Computed values

At the DD-PBE0 level, a peroxo defect of charge +2 arising from hole self-trapping in noncrystalline In-Zn oxide (In:Zn molar ratio 1:5) (on atoms within a few Å of an O site at the top of the valence band, originally bonded to Zn at 1.93 Å, Zn at 1.94 Å, Zn at 1.97 Å, Zn at 2.49 Å, Fermi level at the conduction band minimum, against the perfect film) (remark: a learned potential made the glass; not checked against measurements, and a related check on crystals missed; one site in one model) shows a formation energy (charge +2) of 3.13 eV.
According to rev-vdW-DF2, CH2CCCCH_ads on molybdenum (110) (remark: this method missed its lab check) has a formation energy (against CH4(g) and H2(g)) of 4.26 eV.
According to HSE06 (relaxed in HSE06), one F atom replacing one O atom in amorphous In-Ga-Zn oxide (In:Ga:Zn atomic ratio 3:1:2) (former O site (4 × In, originally 2.10, 2.18, 2.21, 2.27 Å), E_F at CB edge, vs. 1/2 F2 and 1/2 O2) (remark: a learned potential made the glass; not checked against measurements; one site in one model) has a formation energy (charge +1) of -1.20 eV.
According to HISS, interstitial O in amorphous In-Ga-Zn oxide (In:Ga:Zn = 1:3:6) (at a site where it rests at charge 0 as a peroxide ion, with O bonded to Zn at 1.96 Å, Zn at 1.98 Å, and O bonded to Zn at 2.01 Å, Zn at 2.07 Å, Fermi level at the conduction band minimum, against ½O2) (remark: a learned potential made the glass; not checked against measurements, and a related check on crystals missed; a single hole may be bound too weakly; one site in one model) has a formation energy (charge -1) of -0.51 eV.